- monoclinic Ag₂Cu₄As₂Se₃S₅ [Cm]: hybrid DFT (HSE06) (remark: doubtful: it includes the strain energy of another functional's geometry) mixing enthalpy with respect to I-42m AgCu₂AsS₄ and I-42m AgCu₂AsSe₄ 5.211 meV/atom
- AgCu2AsSe2S2 [Fmm2]: LC-ωPBE (remark: doubtful: it includes the strain energy of another functional's geometry) mixing enthalpy with respect to I-42m AgCu₂AsS₄ and I-42m AgCu₂AsSe₄ 5.599 meV/atom